Formula & Symmetry & Method & Remark & Result \\
\hline
tin zirconium titanium oxide (Sn3Zr2TiO9) & Amm2 & r2SCAN+rVV10 & doubtful & electron effective mass 2.34 m_e \\
SiI4 & P-43m & rev-vdW-DF2 & without LO-TO splitting & highest zone-center phonon 368 cm-1 \\